Computed values

Ni (opposite spins on successive (001) layers) was studied in DFT-LDA (remark: doubtful: it includes the strain energy of another functional's geometry), where its energy relative to the ferromagnetic start equals 41.24 meV per Ni atom.